Computed values

TASK gives zinc on the hafnium site near the interface of a-HfO₂ on a-InGaZn₄O₇ (8-coordinated site (all O) in amorphous HfO₂, 1.9 Å away from interface 2) (remark: one site in one model; a metastable level in HSE06; involves a charge at which the stack's own anions bond to each other; not converged with the cell's size; a charge may be bound only by the small cell; the same calculation in HSE06 missed its lab check) a defect level (0/-1) above EV of a-InGaZn₄O₇ of 1.51 eV.
TASK predicts that N on O's site near the interface of amorphous Al2O3 on amorphous InGaZn4O7 (0.0 Å into the amorphous Al2O3 from interface 1, at a site bonded to 2 Al + 2 Zn) (remark: one site in one model; the glass itself may hold the carrier; includes a wider rearrangement of the stack; not converged with the cell's size; the same calculation in HSE06 missed its lab check) has a defect level (+2/+1) above EV of a-InGaZn₄O₇ of 0.61 eV.